Simulation summary

Within r2SCAN + dilute-defect thermodynamics, Ni3Si (Pm-3m) (0.2 at.% excess Ni) (remark: this method missed its lab check on diffusion in compounds; uses lower magnetic states in which it wasn't relaxed) is found to have an E_a = E_f + E_m for diffusion by the Si interstitial mechanism at 300 °C, effective value of 5.24 eV.